Simulation summary

bare zinc-blende ZnS(110), recoil ejection of Zn from the surface, kick along the outward normal to the Zn atom, which has 3 Zn-S bonds to the surface and lies 0.56 Å below the highest atom, 1.22 nm² cell at 0 K, one trajectory after a recoil of 7.413 eV by r2SCAN molecular dynamics → potential energy gained by the system at time 125.52 fs 6.38 eV, potential energy gained by the system at time 180.72 fs 6.39 eV
tungsten diffusion along the (10-12)[1-210] symmetric tilt grain boundary in hexagonal close-packed ruthenium by GGA-PBEsol (remark: the same calculation in r2SCAN missed its lab check) → migration energy of the substitutional tungsten–ruthenium vacancy complex along [1-210] 2.41 eV, migration energy of the substitutional tungsten–ruthenium vacancy complex along [10-1-1] 2.75 eV
hydrogen-passivated Ge(100)-2×1 surface with one hydrogen atom on each dimer atom, etch step (*Ge)Ge(OH)3 + H2O(g) → *GeH + Ge(OH)4(g) (H2O breaking the last Ge-Ge back bond; once the site has reacted with 2 H2O), 1.28 nm² cell by transition-state theory on HSE06-D3(BJ)//r2SCAN+rVV10 with a ωB97M-V cluster correction (remark: r2SCAN+rVV10 missed its lab check on barriers) → log10 of the reaction rate per free site in s⁻¹ from the gas phase at 1 Torr and 25 °C -20.8, log10 of the reaction rate per free site in s⁻¹ from the gas phase at 1 Torr and 250 °C -11.1, log10 of the reaction rate per free site in s⁻¹ from the gas phase at 1 Torr and 600 °C -5.8, log10 of the rate constant in s⁻¹ for reaction from the adsorbed state at 25 °C -17.0, log10 of the rate constant in s⁻¹ for reaction from the adsorbed state at 250 °C -4.7, log10 of the rate constant in s⁻¹ for reaction from the adsorbed state at 600 °C 1.8
amorphous oxide of Ga and Zn in the atomic ratio 1:1, Ga atom (bonded to 6 O; 3.89 Å from the defect) at interstitial H (charge -1; as H on metal; nearest metals Zn at 1.7 Å, Zn at 1.7 Å, Ga at 3.1 Å, Ga at 3.2 Å and Ga at 3.4 Å) by HSE06 on r2SCAN geometries (remark: such values missed their lab check; a learned potential made the glass; usually not the lowest form at this charge) → C_Q(⁷¹Ga) 15.6 MHz
H-decorated V_N near the interface of h-BN on 1L MoS2, 1.8 Å into the h-BN from interface 1 by r2SCAN+rVV10 (remark: one site in one model; includes a wider rearrangement of the stack; its depth differs with its charge; not checked against measurements) → detachment energy of hydrogen as a free atom, with the charge state staying at +1 1.73 eV, energy to remove the bound H as a free atom, with E_F at mid-gap in monolayer MoS2 2.22 eV, E_b relative to an isolated H atom (positive if bound), E_F at the conduction-band minimum of monolayer MoS2 3.08 eV
gas-phase protolysis Ni(acac)2 + HN(CH3)2 → Ni(N(CH3)2)(acac) + Hacac, Hacac: acetylacetone (enol), acac: acetylacetonate by PBE0-D3(BJ)//ωB97X-D3(BJ) (remark: the same calculation in ωB97M-V missed its lab check on transition metals' reaction enthalpies; a ground state's spin is unsure) → ΔH of reaction at 298 K 104.1 kJ mol⁻¹
c-indium oxide, Ge-for-In substitution paired with a Si-for-In substitution (Ge_In–Si_In), charge +2, C1 symmetry, local vibrational mode: the 4th highest of 5 found about its light atoms, mainly a stretch of O-Si by r2SCAN meta-GGA → normalized kinetic energy distribution (KED) weight in the mode for a neighboring O atom 1.67 Å away from the defect's Si 0.02
amorphous InGaZnO4 with 6.9 OH per nm², C atom (in a molecule with no bond to the surface; bonded to O and Co; one of 2 alike) of intact adsorbed CoCp(CO)2, coverage 0.86 per nm² by PBEsol ΔSCF on r2SCAN+rVV10 geometries (remark: its lab check passed, but had no case like this; one small patch, and a learned potential made the glass; the surface is metastable, as it has a lower form; less sure, as electrons probably drifted into a level that the hole pulls down) → C 1s core ionization energy (relative to the vacuum level of the surface with no adsorbate, calibrated using one experimental peak) 292.42 eV
Bi3SbTe6 [R-3m, rhombohedral], P-for-Te substitution (P_Te), an ordered alloy, on the 6c site with 3 Bi neighbours at a mean 3.07 Å by r2SCAN+rVV10 with HSE06 band edges (remark: this method missed its lab check) → maximum stable charge state, q_max 0.00 e, lowest stable charge state -1 e
*CH3N(CH3)CH2CH2NCH2 → *CH3N(CH3)CH2CH2NCH + *H on Ni2Al3(10-11) (Al-terminated) by optB88-vdW//rev-vdW-DF2 (remark: not checked against measurements) → reaction energy E_rxn, non-interacting separate adsorbates -0.27 eV
TaP [I41md], cleavage on the (100) plane, NbAs-type structure, a cut that shares one atomic plane's atoms between the two sides, with Ta and P outermost on both sides by RPBE on rescaled r2SCAN geometries (remark: not checked against measurements; the clean faces are a reconstruction, which may need heat to form) → relaxed W_sep (1×1 cell, total for the two surfaces) 4.33 J/m²
HNMe2 adsorbed on 4H-SiC(000-1), with one H on each top C atom, coverage 1.02 per nm², intact by r2SCAN+rVV10 → surface deformation energy 0.00 eV, adsorbate distortion energy 0.00 eV, interaction energy of the deformed adsorbate and surface -0.31 eV, nonlocal vdW term of the adsorption energy -0.21 eV
the third intermediate in the aqueous oxidation of the Zn-S bond of Zn(OH)(H2O)2-SH (a cluster model of ZnS) by Br2, 3 further explicit waters, etchant at 1 mol/L, multistep oxidation; at this point: with the bond whole and a new group other than water on the metal after the oxidant has split by B3LYP-D4/C-PCM → Zn-S bond distance (bond to the leaving group) 2.307 Å, Zn–Br bond distance (new bond) 2.427 Å, angle between the newly formed bond and the leaving-group bond 115 °
Zn2SnO4 (P4122) with H/(H+O) = 1.56% (7.7×10²⁰ cm⁻³), periodic array of neutral dopants, site beside 3 Zn and 1 Sn, at the undoped r2SCAN lattice, site symmetry 1, no spin-orbit coupling by r2SCAN meta-GGA (remark: not checked against measurements) → scattering potential of the dopant for conduction electrons (product of cell volume and r.m.s. matrix element, wave vector change 0.63 Å⁻¹, 1.11 eV from the band edge) 140 eV Å³
step in which adsorbed CHCHCHCCH and adsorbed O react to give adsorbed CHCCHCHC and adsorbed OH on Cu(111) by rev-vdW-DF2 (remark: not checked against measurements) → reaction energy E_rxn, non-interacting separate adsorbates -0.10 eV
adsorbate-free monoclinic HfO2(-111), band of the C-H stretch of CH3 bonded to Si (one mode per cell) at the reacting site after the step SiMe2(NMe2)2 → SiMe2(NMe2)* + NMe2*, 1.3 nm² cell by r2SCAN+rVV10 (remark: such values missed their lab check in r2SCAN+rVV10; the product may have lower forms) → harm. freq. 3065 cm^-1, Morse estimate of the anharmonic vibrational wave number 2925 cm^-1, harmonic wavenumber ν̃ of the deuterated analogue (D instead of H) 2261 cm^-1
α-cristobalite SiO2(101) surface with 2.4 OSi(CH3)3 and 2.4 OH groups per nm², intact adsorbed BuPO3H2, coverage 0.61 per nm² by r2SCAN on r2SCAN+rVV10 geometries (remark: one of several forms of this termination) → adsorbate-induced vacuum level shift relative to the adsorbate-free surface -0.14 eV
the reaction Ni(iPr-amd)2* → Ni(CH3CH(CH3)NC(CH2)NCH(CH3)CH3)(iPr-amd)* + H* on Ni/Si-terminated NiSi(111) precovered with 3.9 Cl per nm², 1.54 nm² cell, iPr-amd: N,N'-diisopropylacetamidinate by r2SCAN+rVV10//rev-vdW-DF2 (remark: the same calculation in rev-vdW-DF2 missed its lab check on clean surfaces' barriers; the saddle has no imaginary mode on a rigid slab; the surface itself rearranges; the layer rearranges into a higher form than its reference, and a lower one may exist; the search may have missed a lower arrangement of the layer) → TS energy vs. gas-phase reactant -1.11 eV
amorphous oxide of In and Zn in the atomic ratio 2:1, In atom (bonded to 6 O; 2.75 Å from the defect) (the higher in coupling of 2 such) at interstitial H (charge -1; as a hydroxyl; nearest metals In at 2.4 Å, In at 2.7 Å, In at 2.7 Å, In at 2.8 Å and Zn at 2.8 Å) by HSE06 on r2SCAN geometries (remark: such values missed their lab check, which had only other elements; a learned potential made the glass; the structure isn't a minimum in HSE06; it may ionize in a larger cell; metals trap two of the electrons, and in HSE06 such forms are almost never as stable as charge +1) → ¹¹⁵In nuclear quadrupole coupling constant (C_Q) -173 MHz
m-zirconia, Ta-for-Zr substitution (Ta_Zr), charge 0, spin 1/2, about C1 symmetry, nucleus: Ta with 7 O at 2.01 to 2.23 Å, part of the defect and with the most spin by r2SCAN on HSE06 geometries → Voronoi atomic spin population ρ 0.596 electrons
palladium silicide [P-62m, hexagonal], interstitial Cr atom (Cr_i) by PBEsol on r2SCAN geometries (remark: not checked against measurements) → E_sol(Cr) vs. bulk Cr 1.81 eV
gas-phase ion-pair formation e⁻ + ScCl2(OSiMe3) → ScCl(OSiMe3)⁺ (rearranged) + Cl⁻ + e⁻ by CCSD(T)//ωB97X-D3(BJ) (remark: not checked against measurements) → thermodynamic threshold energy at 0 K 7.85 eV
amorphous oxide of In and Ga in the atomic ratio 1:5, metal atom (of those within 4 Å) whose 1s level changes most at interstitial H (charge +1) by r2SCAN meta-GGA (remark: such values missed their lab check; a learned potential made the glass; some sites include a lasting rearrangement of the glass) → average absolute value of e²qQ/h (C_Q) for ⁷¹Ga at 24 such sites occupied by gallium 18.9 MHz, ⁷¹Ga QCC magnitude (C_Q), min. of 24 sites where the metal is Ga 3.4 MHz, ⁷¹Ga QCC magnitude (C_Q), max. of 24 sites where the metal is Ga 30.9 MHz, standard deviation (1σ) of the magnitude of the ⁷¹Ga quadrupolar coupling constant C_Q over 24 sites where that atom is Ga 6.7 MHz, average magnitude of ⁷¹Ga C_Q in GaO_4 environments (16 sites) 18.8 MHz, average magnitude of ⁷¹Ga C_Q in GaO_5 environments (6 sites) 16.8 MHz
the product complex of the gas-phase ligand exchange Ni(tmeda)Cl2 + AlI3 → Ni(tmeda)ClI + AlClI2, triplet; tmeda: tetramethylethylenediamine by ωB97M-V//ωB97X-D3(BJ) (remark: not checked against measurements) → relative enthalpy ΔH at 298 K (isolated reactants taken as zero) -167.2 kJ mol⁻¹